Simulation summary

adsorbate-free W(100), one impact of a neutral 15 eV He atom, incident along the normal, on a line that passes 1.19 Å from W at the top and 1.11 Å from W 1.5 Å below the top, slab at 0 K, at the moment of the greatest force on the projectile / PBEsol on r2SCAN geometries (remark: not checked against measurements; one trajectory, not a mean) / system potential energy measured from that of the unperturbed target and the free projectile: 9.60 eV